Computed values

## Co(CO)4 adsorbed on Co(0001)
rev-vdW-DF2 results
remark: a ligand is bound by another atom than usual
change in zero-point energy upon adsorption: -0.09 eV
q$_{ads}$ (Bader): -1.70 e
adsorption-induced work function change at a coverage of one adsorbate per 0.85 nm²: 0.52 eV
highest harmonic vibrational frequency of the adsorbate: 1547 cm⁻¹

## SiBr$_3$N(CH$_3$)$_2$ adsorbate on (021)-oriented C49 TiSi$_2$ terminated by its Si plane (lattice constants a < c < b)
rev-vdW-DF2 results
change in zero-point energy upon adsorption: 0.02 eV
q$_{ads}$ (Bader): -0.01 e
adsorption-induced work function change at a coverage of one adsorbate per 1.36 nm²: -0.32 eV
highest harmonic vibrational frequency of the adsorbate: 3031 cm⁻¹

## CH$_3$F adsorbate on NbSi$_2$(10$\bar{1}$2), Si-terminated
rev-vdW-DF2 results
change in zero-point energy upon adsorption: 0.03 eV
q$_{ads}$ (Bader): -0.06 e
adsorption-induced work function change at a coverage of one adsorbate per 1.53 nm²: -0.43 eV
highest harmonic vibrational frequency of the adsorbate: 3062 cm⁻¹

## CO$_2$ adsorbate on CoSi$_2$(111), Si-terminated
rev-vdW-DF2 results
change in zero-point energy upon adsorption: 0.01 eV
q$_{ads}$ (Bader): -1.42 e
adsorption-induced work function change at a coverage of one adsorbate per 1.12 nm²: 0.19 eV
highest harmonic vibrational frequency of the adsorbate: 1292 cm⁻¹

## adsorbed CH$_2$CO on Ir(211)
rev-vdW-DF2 results
change in zero-point energy upon adsorption: 0.06 eV
q$_{ads}$ (Bader): -0.19 e
adsorption-induced work function change at a coverage of one adsorbate per 1.09 nm²: 0.05 eV
highest harmonic vibrational frequency of the adsorbate: 2993 cm⁻¹

## Al(acac)(CH$_3$)$_2$ on the Ru(10$\bar{1}$1) surface, acac: acetylacetonate
rev-vdW-DF2 results
change in zero-point energy upon adsorption: -0.05 eV
q$_{ads}$ (Bader): -0.39 e
adsorption-induced work function change at a coverage of one adsorbate per 1.59 nm²: -0.64 eV
highest harmonic vibrational frequency of the adsorbate: 3065 cm⁻¹

## AlH$_2$Cl adsorbate on Al$_3$Ti(110), Al-terminated
rev-vdW-DF2 results
change in zero-point energy upon adsorption: 0.06 eV
q$_{ads}$ (Bader): -1.22 e
adsorption-induced work function change at a coverage of one adsorbate per 1.4 nm²: 0.45 eV
highest harmonic vibrational frequency of the adsorbate: 1339 cm⁻¹

## Al(EtCp)(CH3)2 adsorbed on Al-terminated RuAl(100)
rev-vdW-DF2 results
change in zero-point energy upon adsorption: -0.06 eV
q$_{ads}$ (Bader): -1.67 e
adsorption-induced work function change at a coverage of one adsorbate per 1.61 nm²: 0.04 eV
highest harmonic vibrational frequency of the adsorbate: 3056 cm⁻¹

## SiO adsorbed on Al/Sc-terminated Al3Sc(111)
rev-vdW-DF2 results
change in zero-point energy upon adsorption: 0.02 eV
q$_{ads}$ (Bader): -1.87 e
adsorption-induced work function change at a coverage of one adsorbate per 1.16 nm²: 0.06 eV
highest harmonic vibrational frequency of the adsorbate: 426 cm⁻¹

## CpH adsorbed on Mo/Si-terminated tetragonal MoSi2(110)
rev-vdW-DF2 results
change in zero-point energy upon adsorption: 0.03 eV
q$_{ads}$ (Bader): -1.43 e
adsorption-induced work function change at a coverage of one adsorbate per 1.25 nm²: -0.36 eV
highest harmonic vibrational frequency of the adsorbate: 3078 cm⁻¹

## Cu(P(CH3)3)(acac) adsorbed on Al-terminated θ-CuAl2(001), acac: acetylacetonate
rev-vdW-DF2 results
remark: a bond is so stretched that an adsorbate may be little more than its pieces
change in zero-point energy upon adsorption: -0.01 eV
q$_{ads}$ (Bader): -2.99 e
adsorption-induced work function change at a coverage of one adsorbate per 1.83 nm²: -0.79 eV
highest harmonic vibrational frequency of the adsorbate: 3067 cm⁻¹

## CH2NH adsorbed on Si-terminated ZrSi2(021) (axes c < a < b)
rev-vdW-DF2 results
change in zero-point energy upon adsorption: 0.08 eV
q$_{ads}$ (Bader): -1.28 e
adsorption-induced work function change at a coverage of one adsorbate per 0.92 nm²: -0.61 eV
highest harmonic vibrational frequency of the adsorbate: 3351 cm⁻¹